Crystal, Space group, Method, Result
YCo2RuC, P4/mmm, r2SCAN, average Bader volume per Y atom 13.0 Å³; average Bader volume per Co atom 12.7 Å³; average Bader volume per Ru atom 16.9 Å³; average Bader volume per C atom 8.9 Å³
hexagonal PtCu, #187, r2SCAN, average Bader volume per Pt atom 16.4 Å³; average Bader volume per Cu atom 11.0 Å³
BiAuO2, R-3m, r2SCAN, average Bader volume per Bi atom 18.6 Å³; average Bader volume per Au atom 28.0 Å³; average Bader volume per O atom 13.5 Å³
hexagonal SrY2Zn6, #191, r2SCAN, average Bader volume per Sr atom 18.5 Å³; average Bader volume per Y atom 17.2 Å³; average Bader volume per Zn atom 23.0 Å³
tetragonal Zr2IrAl8, #123, r2SCAN, average Bader volume per Zr atom 16.4 Å³; average Bader volume per Ir atom 39.7 Å³; average Bader volume per Al atom 14.4 Å³
monoclinic AgMnCl5, #9, r2SCAN+U+rVV10, average Bader volume per Ag atom 17.4 Å³; average Bader volume per Mn atom 9.8 Å³; average Bader volume per Cl atom 27.3 Å³
orthorhombic PtCuAu14, #38, r2SCAN, average Bader volume per Pt atom 17.8 Å³; average Bader volume per Cu atom 11.6 Å³; average Bader volume per Au atom 17.4 Å³
hexagonal Ba2PdAuBi2, #187, r2SCAN+rVV10, average Bader volume per Ba atom 28.6 Å³; average Bader volume per Pd atom 28.5 Å³; average Bader volume per Au atom 31.6 Å³; average Bader volume per Bi atom 37.0 Å³
Y2RuAu, P4/mmm, r2SCAN, average Bader volume per Y atom 15.0 Å³; average Bader volume per Ru atom 26.5 Å³; average Bader volume per Au atom 28.6 Å³
orthorhombic Sr3Ni2Ga9, #71, r2SCAN, average Bader volume per Sr atom 18.8 Å³; average Bader volume per Ni atom 16.7 Å³; average Bader volume per Ga atom 21.0 Å³
monoclinic MgFeSi2O6, #15, r2SCAN+U, average Bader volume per Mg atom 5.0 Å³; average Bader volume per Fe atom 9.5 Å³; average Bader volume per Si atom 2.8 Å³; average Bader volume per O atom 15.2 Å³
cubic Mg16GaAl12, #217, r2SCAN, average Bader volume per Mg atom 8.4 Å³; average Bader volume per Ga atom 22.4 Å³; average Bader volume per Al atom 34.6 Å³
orthorhombic Pd8CuGa2, #71, r2SCAN, average Bader volume per Pd atom 16.1 Å³; average Bader volume per Cu atom 11.4 Å³; average Bader volume per Ga atom 11.1 Å³
tetragonal Zr5VSb2, #140, r2SCAN, average Bader volume per Zr atom 18.1 Å³; average Bader volume per V atom 20.9 Å³; average Bader volume per Sb atom 31.3 Å³
monoclinic La2Bi4O9, #5, r2SCAN, average Bader volume per La atom 18.1 Å³; average Bader volume per Bi atom 21.1 Å³; average Bader volume per O atom 14.7 Å³
MoF3, Pm-3m, r2SCAN+U, average Bader volume per Mo atom 12.9 Å³; average Bader volume per F atom 15.9 Å³
SrCuSn3, Cmcm, r2SCAN, average Bader volume per Sr atom 20.2 Å³; average Bader volume per Cu atom 18.0 Å³; average Bader volume per Sn atom 30.8 Å³
tetragonal BaAg2Zn4, #139, r2SCAN, average Bader volume per Ba atom 24.2 Å³; average Bader volume per Ag atom 20.6 Å³; average Bader volume per Zn atom 17.5 Å³
monoclinic CeY2I6, #12, r2SCAN+rVV10, average Bader volume per Ce atom 25.9 Å³; average Bader volume per Y atom 18.2 Å³; average Bader volume per I atom 45.9 Å³
tetragonal ordered Cs0.5Rb0.5InBr4, #82, r2SCAN+rVV10, average Bader volume per Cs atom 37.5 Å³; average Bader volume per Rb atom 29.0 Å³; average Bader volume per In atom 18.1 Å³; average Bader volume per Br atom 42.4 Å³
Na2UO4, Pccn, r2SCAN, average Bader volume per Na atom 9.2 Å³; average Bader volume per U atom 14.4 Å³; average Bader volume per O atom 17.4 Å³
cubic Tl3VSe4, #217, r2SCAN+rVV10, average Bader volume per Tl atom 29.4 Å³; average Bader volume per V atom 10.8 Å³; average Bader volume per Se atom 33.0 Å³
Sr6PN2, R-3, r2SCAN+rVV10, average Bader volume per Sr atom 27.2 Å³; average Bader volume per P atom 56.7 Å³; average Bader volume per N atom 24.5 Å³
monoclinic CrPO4·H2O, #15, r2SCAN+U, average Bader volume per Cr atom 7.8 Å³; average Bader volume per H atom 1.3 Å³; average Bader volume per P atom 2.7 Å³; average Bader volume per O atom 14.0 Å³
Ca2MnTiO6, P21/c, r2SCAN+U, average Bader volume per Ca atom 11.1 Å³; average Bader volume per Mn atom 6.5 Å³; average Bader volume per Ti atom 6.7 Å³; average Bader volume per O atom 12.0 Å³
orthorhombic Ti6TaCo5, #71, r2SCAN, average Bader volume per Ti atom 10.2 Å³; average Bader volume per Ta atom 20.2 Å³; average Bader volume per Co atom 17.1 Å³
cubic Ca4Pt7Ge6, #229, r2SCAN, average Bader volume per Ca atom 12.0 Å³; average Bader volume per Pt atom 21.9 Å³; average Bader volume per Ge atom 17.3 Å³
cubic Gd4RhCd, #216, r2SCAN, average Bader volume per Gd atom 24.4 Å³; average Bader volume per Rh atom 31.3 Å³; average Bader volume per Cd atom 32.3 Å³
orthorhombic PrRhZn, #62, r2SCAN, average Bader volume per Pr atom 20.3 Å³; average Bader volume per Rh atom 23.8 Å³; average Bader volume per Zn atom 16.6 Å³
tetragonal MnRhSn4, #97, r2SCAN, average Bader volume per Mn atom 13.2 Å³; average Bader volume per Rh atom 19.4 Å³; average Bader volume per Sn atom 22.1 Å³
orthorhombic Sc3Rh3Ga8, #71, r2SCAN, average Bader volume per Sc atom 11.9 Å³; average Bader volume per Rh atom 19.1 Å³; average Bader volume per Ga atom 17.6 Å³
trigonal IrGe4, #152, r2SCAN, average Bader volume per Ir atom 20.2 Å³; average Bader volume per Ge atom 16.8 Å³